r2SCAN+rVV10 shifted to the HSE06 gap gives C10H18MnN2O8 (space group P21/c) a direct absorption edge (α = 1 μm⁻¹) of 3.97 eV, a theoretical offset of the absorption onset above the band gap of 0.01 eV, a direct absorption edge (α = 10 μm⁻¹) of 5.12 eV, a direct-transition absorption coefficient α(589 nm) of 0.00 per μm and a maximum theoretical PV efficiency for a 0.5-micrometer-thick absorber (direct absorption only) of 0.0 %.

r2SCAN gives Hf6Rh7Ga16 (space group Fm-3m) a plasma energy of 2.55 eV, a vF,rms of 2.88 ×10⁵ m/s and a ρ0λ product of 23.4 ×10⁻¹⁶ Ω m².

r2SCAN gives Sn₃Nb₁₂As (space group #47) a formation enthalpy of -0.27 eV atom⁻¹.

r2SCAN+U+rVV10 gives CoTlAsCl₆ (space group #149) a formation enthalpy of -0.91 eV atom⁻¹.

r2SCAN predicts that NbNiIrGa (space group I-4m2) has an ε″ (interband, 0.5 eV) of 15, an ε″ (interband, 0.75 eV) of 25, an ε″ (interband, 1 eV) of 28, an ε″ (interband, 1.25 eV) of 33, an ε″ (interband, 1.5 eV) of 36 and an ε″ (interband, 2 eV) of 31.

r2SCAN predicts that BaIrPdIn2 (space group P4/nmm) has a density of states at the Fermi energy of 0.57 per eV per atom.

r2SCAN gives Ru₅MoY₂B₂ (space group #127) a density of states at the Fermi energy of 0.52 per eV per atom.

r2SCAN predicts that Pt5CuAg2 (space group I4/mmm) has a maximum ρλ over the transport axes of 30.5 ×10⁻¹⁶ Ω m².

r2SCAN shifted to the HSE06 gap + SOC predicts that UPaKO₆ (space group #74) has a refractive index along the a axis at 589 nm of 1.92, a refractive index n along [010] at λ = 589 nm of 1.94 and a nc(589 nm) of 1.93.

r2SCAN gives Ga₃Zn₂Ba₃ (space group #12) a real part of the dielectric constant at a wavelength of 633 nm of -6.7 and an imaginary dielectric function ε2(633 nm) of 12.

r2SCAN predicts that 6H-ZnSe (space group #186) has a bulk modulus B0 of 65 GPa. In the lab, ZnSe (cubic ZnS type, F-43m) shows a bulk modulus of 60 GPa (mean cation polyhedral modulus, equals crystal's by symmetry).

r2SCAN predicts that NiCaGe (space group #12) has a CIELAB lightness L* of 74, a CIELAB a* of 4, a b* value of 8 and a CIE 1976 a,b chroma of 9.